Computed values

Compound, Space group, System, Theory, Work function [eV]
(1 1 0) SnCuP₂ surface, I4̄2d, 5.9 Å thick layer, DFT-LDA, 5.14
Co₂Ru, -, "(100) slab, t_film ≈ 9 Å, surface ∥ parent {10-12}_hex, Al replacing the outermost Co", DFT (PBEsol), 4.48
Nb2CN, R-3m, "(10-10) surface, 3.6 Å film", r2SCAN meta-GGA, 3.36
(1 0 0) FeNi surface, C2/m, 8.2 Å thick layer, DFT (PBE), 4.89
Ca2Y2CAs2, P-6m2, "(11-20) surface, 8.3 Å film", DFT (PBEsol), 3.14
PbSi2Ge3, P3m1, "(11-20) surface, 4.1 Å film", DFT (PBEsol), 4.63
CoFe₂, -, "(010) slab, approx. thickness: 8 Å, orientation: {110} (parent cubic basis), substitution: Ru for outermost Fe", DFT (PBE), 4.93
CoB, Pnma, "(100) surface, 5.1 Å film", rVV10, 4.63
(0 1 0) PdPtSi₂ surface, Pmn2₁, 5.6 Å thick layer, r2SCAN meta-GGA, 5.09
(0001) covellite cupric sulfide surface, -, 13.5 Å thick layer, DFT (PBEsol), 3.77
(0 0 1) selenium monosulfide surface, P4/mmm, 13.7 Å thick layer, DFT-LDA, 5.33
(1 0 0) hafnium silicon selenide surface, P4/nmm, 5.3 Å thick layer, DFT (PBEsol), 4.72